Computed values

| Crystal | Case | Functional | Remark | Result |
|---|---|---|---|---|
| gaseous ReCl2 | name: rhenium dichloride | ωB97X-D3(BJ) | - | zero-point energy 0.055 eV |
| the reaction MoO(OH)* → MoO2* + H* on Si-terminated Mo3Si(110) | - | rev-vdW-DF2 | this method missed its lab check | activation barrier from the adsorbed reactant 0.92 eV |
| the gas-phase ion-pair formation e⁻ + SH(NMe2) → SH⁻ + NMe2⁺ + e⁻ | - | B2GP-PLYP-D3(BJ)//ωB97X-D3(BJ) | not checked against measurements; a ground state's spin is unsure; the ion is taken intact, though it has a lower isomer | thermochemical threshold energy at 0 K 9.08 eV |
| a-InGaZnO4 (cooling rate 270 K/ps) | O atom (bonded to 2 In, 1 Ga and 1 Zn; 3.34 Å from the defect) at an O vacancy (charge +2; the missing O was bonded to 3 In and 1 Zn; nearest metals In at 1.8 Å, Zn at 2.2 Å, In at 2.4 Å, In at 2.6 Å and Zn at 3.3 Å) | LAK on r2SCAN geometries | such values missed their lab check; a learned potential made the glass; includes a lasting rearrangement of the glass | quadrupole coupling C_Q of ¹⁷O -1.76 MHz |
| free-standing ZrO2 slab (parent phase: polar orthorhombic Pca21, orientation: (010), cation layers: 6) | polar axis c, with 1 × (O added as a peroxide) on each face per 27 Å² cell | PBEsol on r2SCAN+rVV10 geometries | not checked against measurements | surface energy (mean of both faces, relative to the crystal and free O2 at 0 K) 1.78 J/m2; energy relative to the bulk monoclinic (P21/c) phase and free O2 at 0 K 548.3 meV per cation; energy of the crystal that it was cut from relative to the bulk monoclinic (P21/c) phase 52.3 meV per cation; energy change from the bare film (per O added as a peroxide, taking up O2, negative if favorable) 0.116 eV; magnitude of the difference between its faces' vacuum levels 0.00 eV |
| TiO2 in non-crystalline form | reaction Ti-O + H2 → Ti-H + H-O of one molecule with one Ti-O bond, lowest found in a search over such bonds | r2SCAN on r2SCAN+rVV10 geometries | the same calculation in r2SCAN+rVV10 missed its lab check on reaction energies; a learned potential made the glass; the search is unsure in glasses with a metal; reducing the cations instead may be far more favourable; the attacked bond doesn't fully break | reaction energy (from the free gas and the empty glass, negative if favourable) 0.60 eV |
| an O vacancy holding one H in amorphous In-Ga-Zn oxide (In:Ga:Zn = 1:3:6) | mean over sites | DD-PBE0 | a learned potential made the glass; not checked against measurements | lowest single-hop barrier (charge +1, from H on metal to a hydroxyl) 1.32 eV; lowest single-hop barrier (charge +1, H moves among the metals) 1.49 eV |
| gas-phase reaction CH3NCNCH3 → CH3NC + CH3N | - | PBE0-D3(BJ) | not checked against measurements | reaction enthalpy at 298 K 340.6 kJ/mol; reaction entropy at 298 K and 1 bar 147 J/(mol K) |